{"compound": "NaRhCl4", "space_group": "No. 15", "method": "r²SCAN+rVV10 shifted to the HSE06 gap", "refractive index at 589 nm (nearly perpendicular to the bc plane)": 1.99, "refractive index at 589 nm (along b)": 2.05, "refractive index at 589 nm (at 5° from c)": 2.13}
{"compound": "MgCu4ZnIn2", "space_group": "No. 123", "method": "r²SCAN", "reflectance (450 nm) [%]": 69, "reflectance (550 nm) [%]": 67, "reflectance (633 nm) [%]": 64, "reflectance (650 nm) [%]": 64}
{"compound": "MoPt6In", "space_group": "P4/mmm", "method": "r²SCAN", "mean spins with what they induce (Mo) [μB]": 1.09}
{"compound": "BaPtAl", "space_group": "Pnma", "method": "r²SCAN", "states at the Fermi level [per eV per atom]": 0.61}
{"compound": "YNbAl", "space_group": "No. 129", "method": "r²SCAN", "permittivity at 633 nm (ε1)": 0.35, "permittivity at 633 nm (ε2)": 17}
{"compound": "Y3Rh2Pt", "space_group": "No. 123", "method": "r²SCAN", "remark": "metallic, and in good metals electrons carry most of the heat", "bulk over shear modulus": 3.39, "longitudinal sound speed [km/s]": 4.26, "transverse sound speed [km/s]": 1.96, "mean sound speed [km/s]": 2.21, "Debye temperature [K]": 241, "minimum lattice thermal conductivity [W/(m K)]": 0.61}
{"compound": "SrNi2Sb2", "space_group": "No. 129", "method": "r²SCAN", "interband ε2 (0.5 eV)": 54, "interband ε2 (0.75 eV)": 38, "interband ε2 (1 eV)": 23, "interband ε2 (1.25 eV)": 15, "interband ε2 (1.5 eV)": 11, "interband ε2 (2 eV)": 8.2}
{"compound": "NaSO2", "space_group": "P2/c", "method": "r²SCAN", "mean Bader charge (Na) [e]": 0.90, "mean Bader charge (S) [e]": 1.87, "mean Bader charge (O) [e]": -1.38}